Q: What does r2SCAN give for Mn_{V} (site 2 of 2) in V₃Ta₄C₇ (space group No. 166) (16.7% Mn)?
A: The lattice constant a is 3.085 Å, the lattice constant c is 52.03 Å, the mean distance from the doped site to its 6 nearest neighbours is 2.111 Å and the change in volume per atom is -0.098 %.